Calculated properties

compound  space group  theory  calculated absorption onset energy minus bandgap [eV]  threshold energy for direct absorption of 10 per micrometer [eV]  optical absorption coefficient for vertical transitions at a wavelength of 589 nm [per μm]  ideal solar conversion efficiency of a 0.5 micron thick PV cell without phonon-assisted absorption [%]
monoclinic Rb2Cd3O4  C2/c, No. 15  r2SCAN shifted to the HSE06 gap  0.03  2.96  1.3  20.4